DFT results

r2SCAN+U predicts that K<sub>2</sub>Fe<sub>2</sub>NpO<sub>6</sub> in Cm has an avg. Bader charge (K) of 0.85 e, an avg. Bader charge (Fe) of 1.46 e, an avg. Bader charge (Np) of 2.73 e and an avg. Bader charge (O) of -1.23 e. r²SCAN gives Ag4O2N2S in Pna21 an avg. Bader charge (Ag) of 0.52 e, an avg. Bader charge (O) of -1.39 e, an avg. Bader charge (N) of -1.41 e and an avg. Bader charge (S) of 3.54 e. r2SCAN+rVV10 gives C<sub>5</sub>H<sub>8</sub>Cl<sub>3</sub>MnNO in P2<sub>1</sub>/c an avg. Bader charge (N) of -1.36 e, an avg. Bader charge (H) of 0.30 e, an avg. Bader charge (Mn) of 1.45 e, an avg. Bader charge (C) of 0.20 e, an avg. Bader charge (O) of -1.25 e and an avg. Bader charge (Cl) of -0.75 e. r2SCAN+rVV10 predicts that NaCdIrCl<sub>6</sub> in P-31c has an avg. Bader charge (Na) of 0.89 e, an avg. Bader charge (Cd) of 1.21 e, an avg. Bader charge (Ir) of 1.07 e and an avg. Bader charge (Cl) of -0.53 e. r²SCAN gives ZrMn5Ga7 in Imm2 an avg. Bader charge (Zr) of 1.48 e, an avg. Bader charge (Mn) of 0.14 e and an avg. Bader charge (Ga) of -0.31 e. r2SCAN+rVV10 predicts that La<sub>6</sub>CAs<sub>2</sub> in P2<sub>1</sub>/c has an avg. Bader charge (La) of 0.93 e, an avg. Bader charge (C) of -1.95 e and an avg. Bader charge (As) of -1.81 e. r²SCAN gives CoPd<sub>3</sub>Zn<sub>4</sub> in P4/mmm an avg. Bader charge (Co) of -0.03 e, an avg. Bader charge (Pd) of -0.48 e and an avg. Bader charge (Zn) of 0.36 e. r²SCAN predicts that La2Rh12Sb7 in P-3 has an avg. Bader charge (La) of 1.60 e, an avg. Bader charge (Rh) of -0.48 e and an avg. Bader charge (Sb) of 0.37 e. r2SCAN+rVV10 predicts that Na<sub>2</sub>In<sub>2</sub>As<sub>3</sub> in C2/m has an avg. Bader charge (Na) of 0.84 e, an avg. Bader charge (In) of 0.68 e and an avg. Bader charge (As) of -1.01 e. r²SCAN gives NdAgAs<sub>2</sub> in P4/nmm an avg. Bader charge (Nd) of 1.64 e, an avg. Bader charge (Ag) of 0.02 e and an avg. Bader charge (As) of -0.83 e. r2SCAN+rVV10 predicts that Tl<sub>2</sub>SrPaBr<sub>8</sub> in P2/m has an avg. Bader charge (Tl) of 0.71 e, an avg. Bader charge (Sr) of 1.61 e, an avg. Bader charge (Pa) of 2.33 e and an avg. Bader charge (Br) of -0.67 e. r2SCAN+U gives V<sub>6</sub>O<sub>11</sub>F in P1 an avg. Bader charge (V) of 2.20 e, an avg. Bader charge (O) of -1.13 e and an avg. Bader charge (F) of -0.77 e. r²SCAN gives Sc<sub>2</sub>RhSn in P4/mmm an avg. Bader charge (Sc) of 1.47 e, an avg. Bader charge (Rh) of -1.78 e and an avg. Bader charge (Sn) of -1.16 e. r²SCAN gives PdRh2S4 in Fd-3m an avg. Bader charge (Pd) of 0.33 e, an avg. Bader charge (Rh) of 0.59 e and an avg. Bader charge (S) of -0.38 e. r²SCAN gives Y<sub>4</sub>Mg<sub>3</sub>Pd in P4/mmm an avg. Bader charge (Y) of 1.15 e, an avg. Bader charge (Mg) of -0.80 e and an avg. Bader charge (Pd) of -2.20 e. r²SCAN predicts that TaCu<sub>5</sub>Zn<sub>4</sub> in P4/mmm has an avg. Bader charge (Ta) of 0.80 e, an avg. Bader charge (Cu) of -0.29 e and an avg. Bader charge (Zn) of 0.16 e. r2SCAN+rVV10 predicts that C<sub>13</sub>H<sub>8</sub>Br<sub>2</sub>ClNO in P-1 has an avg. Bader charge (C) of 0.13 e, an avg. Bader charge (H) of 0.15 e, an avg. Bader charge (O) of -1.21 e, an avg. Bader charge (N) of -1.34 e, an avg. Bader charge (Br) of -0.06 e and an avg. Bader charge (Cl) of -0.26 e. r²SCAN predicts that Ba<sub>2</sub>Ge<sub>3</sub>Si in Fmmm has an avg. Bader charge (Ba) of 1.24 e, an avg. Bader charge (Ge) of -0.68 e and an avg. Bader charge (Si) of -0.43 e. r²SCAN predicts that LaBe<sub>3</sub>As<sub>3</sub> in Pnma has an avg. Bader charge (La) of 1.68 e, an avg. Bader charge (Be) of 1.56 e and an avg. Bader charge (As) of -2.12 e. r²SCAN predicts that Zr3NbZn2 in P4/mmm has an avg. Bader charge (Zr) of 0.95 e, an avg. Bader charge (Nb) of -0.74 e and an avg. Bader charge (Zn) of -1.06 e. r²SCAN gives KBiP4O12 in P21/c an avg. Bader charge (K) of 0.91 e, an avg. Bader charge (Bi) of 2.26 e, an avg. Bader charge (P) of 3.87 e and an avg. Bader charge (O) of -1.55 e. r²SCAN predicts that Y2Zr2O7 in P21 has an avg. Bader charge (Y) of 2.25 e, an avg. Bader charge (Zr) of 2.63 e and an avg. Bader charge (O) of -1.40 e. r²SCAN predicts that CaNi<sub>6</sub>Si<sub>4</sub> in P-6m2 has an avg. Bader charge (Ca) of 1.34 e, an avg. Bader charge (Ni) of -0.36 e and an avg. Bader charge (Si) of 0.20 e. r²SCAN predicts that LaPdTl in P-62m has an avg. Bader charge (La) of 1.46 e, an avg. Bader charge (Pd) of -1.02 e and an avg. Bader charge (Tl) of -0.44 e.